Simulation summary

DFT (r2SCAN) run on Pd6Cu2Au in Fmmm finished: R(450 nm) = 59 %, R(550 nm) = 66 %, R(633 nm) = 68 %, R(650 nm) = 69 %
r²SCAN+rVV10 run on LaNiBi2 in P4/nmm finished: DOS at the Fermi level = 0.73 per eV per atom